Computed values

compound, space group, system, theory, remark, result
In2Ga2BAs5, I-4m2, "(100) surface, 4.0 Å film", optB88-vdW, -, electron affinity 4.1 eV
Hf₃VCN₃, "Amm2, No. 38", -, r²SCAN+rVV10, -, density of states within about 0.4 eV of the Fermi level 0.258 states/eV per atom; spin polarisation near the Fermi level 13.06 %; largest spin moment on one atom 1.578 μB
Ta2CrS6, C2/m, "sheet, 1 layer", PBEsol+SOC, -, "density of states within about 0.2 eV of the Fermi level 0.318 states/eV per atom; largest spin moment on one atom 2.454 μB; largest orbital moment on one atom, in size 0.016 μB"
VMoTaO₆, "P4̄2₁m, No. 113", "(001) surface, film 17.1 angstroms in thickness", DFT-HSE06, doubtful, computed band gap 0.3 eV
Ti6ZnBi, Pm-3, "Pb substituting for Bi, 1 in 4", DFT-PBEsol, -, substitution energy 0.2 eV
Hf7TiC8, P4/mmm, "neutral C vacancy (site 2 of 4), 32-atom cell", AM05, -, density of states within about 0.4 eV of the Fermi level 0.190 states/eV per atom
YTi₂Ir₂, "I4/mmm, No. 139", "(100) surface, film 8.4 angstroms in thickness", r²SCAN+SOC, -, surface energy 1.9 J/m2
monoclinic wolframite ScNbO₄, -, "substitutional gold on the scandium site, site fraction 1/4", PET-OMat-S+D3(BJ) (machine-learned potential), -, substitution energy 10.7 eV
La₄HfAs₅, "I4, No. 79", "(100) surface, film 14.1 angstroms in thickness", SevenNet-l3i5 (machine-learned potential), -, surface energy 0.8 J/m2
Au₅CuBi, "P4/mmm, No. 123", "substitutional silver on the bismuth site, site fraction 1/4", AM05, -, density of states within about 0.4 eV of the Fermi level 0.336 states/eV per atom
ordered W₀.₅Mo₁.₅N, "P4̄m2, No. 115", -, DFT-PBEsol, -, density of states within about 0.4 eV of the Fermi level 0.586 states/eV per atom
Ti₄MoC₄, "I4/m, No. 87", -, r²SCAN+SOC, -, formation energy -0.9 eV/atom
HoPtSi, "Pnma, No. 62", -, MACE-MPA-0 (machine-learned potential), -, volume 19 Å³/atom
LaAuSb, "P6₃/mmc, No. 194", "substitutional arsenic on the antimony site, site fraction 1/12", DFT-PBEsol, -, computed gap between filled and empty levels 0.000 eV
HfTiCrIr, "I4/mmm, No. 139", -, WC, doubtful: it includes the strain energy of another functional's geometry, energy of mixing from Hf2CrIr and Ti2CrIr in the P4/mmm structure 44.15 meV/atom
TiCu2Al, P63/mmc, "(10-10) surface, 7.1 Å film", DFT-PBEsol, -, surface energy 2.4 J/m2